First-principles data

At the DFT-r2SCAN level, Mn3C in Pnma, orthorhombic shows a D_calc of 6.84 g/cm^3, a ΔE vs. competing phases of 98 meV/atom, a crystal binding energy relative to isolated atoms of 4.30 eV atom⁻¹ and a density of states at the Fermi level of 0.54 per eV per atom. In the lab, it shows a density of 7.53 g/cm³ (X-ray).
According to DFT-PBEsol, ZrFe2Si2 in I4/mmm, tetragonal has a D_calc of 6.42 g/cm^3, a ΔE vs. competing phases of 19 meV/atom and a density of states at the Fermi level of 0.72 per eV per atom.
According to DFT-r2SCAN, Zr3TiN5 in Cm, monoclinic has a D_calc of 5.79 g/cm^3, a ΔE vs. competing phases of 52 meV/atom, a crystal binding energy relative to isolated atoms of 6.86 eV atom⁻¹ and a density of states at the Fermi level of 0.22 per eV per atom.
According to r2SCAN+U, Ba3Ni2O5 in P4/mmm, tetragonal has a D_calc of 5.40 g/cm^3 and a ΔE vs. competing phases of 272 meV/atom.
According to DFT-r2SCAN, SrTa2S6 in P-31m (no spin) has a D_calc of 4.76 g/cm^3 and a crystal binding energy relative to isolated atoms of 5.32 eV atom⁻¹.
According to DFT-r2SCAN, MnCo4Si3 in P4/mmm, tetragonal has a D_calc of 7.26 g/cm^3, a ΔE vs. competing phases of 29 meV/atom, a crystal binding energy relative to isolated atoms of 4.97 eV atom⁻¹ and a density of states at the Fermi level of 0.20 per eV per atom.
According to DFT-r2SCAN, La21Fe8C12Sb7 in Fm-3m, cubic has a D_calc of 6.42 g/cm^3, a ΔE vs. competing phases of -66 meV/atom, a crystal binding energy relative to isolated atoms of 5.45 eV atom⁻¹ and a density of states at the Fermi level of 0.44 per eV per atom.
According to DFT-r2SCAN, BaMnNb4O8 in P4/m, tetragonal has a D_calc of 6.53 g/cm^3, a ΔE vs. competing phases of 84 meV/atom, a crystal binding energy relative to isolated atoms of 6.43 eV atom⁻¹ and a density of states at the Fermi level of 0.10 per eV per atom.